First-principles data

compound & space group & theory & remark & TaMnRh$_{6}$–TaMnNi$_{6}$ mixing energy (P4/mmm endmembers as reference) [meV per atom] \\
\hline
TaMnNi$_{3}$Rh$_{3}$ & No. 38 & LDA & doubtful: it includes the strain energy of another functional's geometry & 17.53 \\